[HSE03] ScInAlN3 [P3m1], (11-20) surface, 9.4 Å film: VBM depth below vacuum = 4.6 eV
[DFT-PBEsol] Sc₂BiO₄Br, thin (101)-oriented layer, thickness t ≈ 7 Å (ordered-cell indices): VBM depth below vacuum = 5.4 eV
[rev-vdW-DF2] 2H-MoTe2 [P63/mmc], sheet, 1 layer: VBM depth below vacuum = 5.1 eV; vs experiment: MoTe2 (P63/mmc): ionisation energy = 4.9 eV ((0001) face, photoemission)
[DFT-r2SCAN] InGaSe3 [R3c], (11-20) surface, 10.2 Å film: VBM depth below vacuum = 6.2 eV